tetragonal Hf₂Pt₂GaSb in I-42d | DFT (r2SCAN) | wavenumber of the highest-lying longitudinal polar phonon: 202 cm^-1
hexagonal cadmium sulphide in P6₃mc | r2SCAN + spin-orbit coupling | ni at 900 K: 1.9e+15 cm⁻³
monoclinic ZrAsO₄ in Cm | DFT (r2SCAN) | NN As–O separation: 1.66 angstrom | NN Zr–O separation: 1.92 angstrom
tetragonal ordered Cd₀.₂Zn₀.₈O in I-4m2, T = 300 K | DFT (r2SCAN) | median group velocity of heat-carrying phonons along the direction of highest thermal conductivity: 1.8 km s⁻¹ | median relaxation time τ of the heat carriers in the direction of maximum thermal conductivity: 14 ps